InGaZnO4 (amorphous, low density, 5.24 g/cm³), O atom (bonded to 2 In and 2 Zn; 2.56 Å from the defect) at interstitial H (charge -1; as H on metal; nearest metals Zn at 1.6 Å, Zn at 1.7 Å, Ga at 2.7 Å, Zn at 3.1 Å and In at 3.1 Å) | LAK on r2SCAN geometries (remark: such values missed their lab check; a learned potential made the glass; usually not the lowest form at this charge; the sign means little, as η is near 1) | electric quadrupole coupling constant C_Q of the O-17 nucleus: -2.05 MHz